* TaSiAs(1 0 0) (P4/nmm), film 8.7 angstroms in thickness: PBEsol workfunction 4.64 eV
* Y2TaNbO8 (P1): PBEsol hole effective mass m_h* harmonically averaged over directions 1.832 m_0, mixing energy relative to YNbO4 and YTaO4 in the P21 structure 0.374 meV atom⁻¹
* AlScO3 (R3c): r2SCAN heat of formation -3.54 eV/atom
* Ga2FeTe4 (P-42m), point defect V_Ga (q = 0), cell size N_atoms = 28: PBEsol (remark: not the ground state) mean density of states in a window of roughly ±0.4 eV centred on E_F 0.543 states/eV per atom, near-E_F spin polarization -35.68 %, total spin moment m_s of the cell 14.12 μB, maximum atom-resolved spin moment 2.894 μB
* ordered Ti0.5Zr0.5N (R-3m): PBE mean density of states in a window of roughly ±0.4 eV centred on E_F 0.413 states/eV per atom
* Zn3Hg2CdSe6 (Cm), point defect Al_Zn (site 2 of 2), with 11.1% aluminum: PBE+D3(BJ) theoretical energy separation between the highest filled and lowest empty states 0.000 eV
* NbSc (P-6m2): MACE-MPA-0 (machine-learned potential) heat of formation 0.19 eV/atom
* wurtzite ZnS (P63mc), (11-20) surface, 7.7 Å film: GLLB-SC theoretical minimum vertical band gap 4.535 eV; vs experimental value: bulk ZnS (2H, P63mc): band gap = 3.91 eV (2 K, gap at Gamma)
* PtRu3(1 1 1) (Pm-3m), film 8.8 angstroms in thickness: PBEsol surface formation energy 2.62 J m-2
* GaBaO2F (P4/mmm): LDA average volume per atom 12.4 Å3/atom
* TiTa2C3 (I4/mmm): r2SCAN mean density of states in a window of roughly ±0.2 eV centred on E_F 0.292 states/eV per atom
* IrAg3 (Pm-3m): PBEsol (remark: doubtful: it includes the strain energy of another functional's geometry) mixing energy relative to Ir and Ag in the Fm-3m structure 427.6 meV atom⁻¹